Computed values

Formula, System, Functional, Remark, Result
freestanding (100)-oriented tetragonal ZrO2 (P42/nmc) thin film with a thickness of 8 cation layers, "3.6 × 3.6 × 5.2 Å cell setting, +1.5% equibiaxial strain, adsorbate-free", r2SCAN+rVV10, not checked against measurements; it may have no barrier to the lower form; only metastable, "separation of cation layers 1 and 2 (layer 1 outermost, mean of the two faces) 1.458 angstrom; separation of cation layers 2 and 3 (layer 1 outermost, mean of the two faces) 1.982 angstrom; separation of cation layers 3 and 4 (layer 1 outermost, mean of the two faces) 1.671 angstrom; separation of cation layers 4 and 5 (layer 1 outermost, mean of the two faces) 1.893 angstrom"
freestanding (001)-oriented tetragonal HfO2 (P42/nmc) thin film with a thickness of 7 cation layers, "indices based on a 3.6 × 3.6 × 5.2 Å unit cell, bare surfaces", r2SCAN+rVV10, not checked against measurements, "separation of cation layers 1 and 2 (layer 1 outermost, mean of the two faces) 2.628 angstrom; separation of cation layers 2 and 3 (layer 1 outermost, mean of the two faces) 2.599 angstrom; separation of cation layers 3 and 4 (layer 1 outermost, mean of the two faces) 2.590 angstrom"
freestanding (101)-oriented rutile TiO2 (P42/mnm) film 6 cation layers thick, "double-sided adsorption, 2 HF per side per (2×1) cell of 50 Å²", r2SCAN+rVV10, not checked against measurements, "separation of cation layers 1 and 2 (layer 1 outermost, mean of the two faces) 2.448 angstrom; separation of cation layers 2 and 3 (layer 1 outermost, mean of the two faces) 2.526 angstrom; separation of cation layers 3 and 4 (layer 1 outermost, mean of the two faces) 2.447 angstrom"
freestanding GaN thin film with (11-20) orientation and 8 cation layers derived from the wurtzite structure (P63mc), uncovered surfaces, r2SCAN+rVV10, not checked against measurements, "separation of cation layers 1 and 2 (layer 1 outermost, mean of the two faces) 1.336 angstrom; separation of cation layers 2 and 3 (layer 1 outermost, mean of the two faces) 1.657 angstrom; separation of cation layers 3 and 4 (layer 1 outermost, mean of the two faces) 1.571 angstrom; separation of cation layers 4 and 5 (layer 1 outermost, mean of the two faces) 1.604 angstrom"
"freestanding Hf0.5Zr0.5O2 membrane with (101) faces and 8 cation layers, derived from the polar oIII polymorph (Pca2_1)", "c as the polar axis, Hf and Zr alternating plane by plane, 37 Å² slab cell carrying 1 added F⁻ on its positive face and the same number of added H⁺ on its negative face", r2SCAN+rVV10, not checked against measurements, interlayer separation Δz between cation planes 1 and 2 (plane 1 at the positive polar surface) 1.664 angstrom; interlayer separation Δz between cation planes 2 and 3 (plane 1 at the positive polar surface) 1.831 angstrom; interlayer separation Δz between cation planes 3 and 4 (plane 1 at the positive polar surface) 1.819 angstrom; interlayer separation Δz between cation planes 4 and 5 (plane 1 at the positive polar surface) 1.827 angstrom; interlayer separation Δz between cation planes 5 and 6 (plane 1 at the positive polar surface) 1.784 angstrom; interlayer separation Δz between cation planes 6 and 7 (plane 1 at the positive polar surface) 1.907 angstrom
unsupported (0001) slab of corundum-type α-Al2O3 (space group R-3c) containing 8 cation layers, "Miller indices based on a 4.8 × 4.8 × 13.0 Å unit cell, each surface carrying 1 extra O in peroxide form per 20 Å² cell", r2SCAN+rVV10, not checked against measurements, "separation of cation layers 1 and 2 (layer 1 outermost, mean of the two faces) 1.908 angstrom; separation of cation layers 2 and 3 (layer 1 outermost, mean of the two faces) 2.232 angstrom; separation of cation layers 3 and 4 (layer 1 outermost, mean of the two faces) 2.160 angstrom; separation of cation layers 4 and 5 (layer 1 outermost, mean of the two faces) 2.157 angstrom"
freestanding (110)-oriented cubic fluorite CeO2 (Fm-3m) film 5 cation layers thick, uncovered surfaces, r2SCAN+rVV10, not checked against measurements, "separation of cation layers 1 and 2 (layer 1 outermost, mean of the two faces) 1.688 angstrom; separation of cation layers 2 and 3 (layer 1 outermost, mean of the two faces) 1.996 angstrom"
freestanding ZnO thin film with (10-10) orientation and 6 cation layers derived from the wurtzite structure (P63mc), bare 2×1 slab, r2SCAN+rVV10, not checked against measurements, "separation of cation layers 1 and 2 (layer 1 outermost, mean of the two faces) 2.702 angstrom; separation of cation layers 2 and 3 (layer 1 outermost, mean of the two faces) 2.784 angstrom; separation of cation layers 3 and 4 (layer 1 outermost, mean of the two faces) 2.792 angstrom"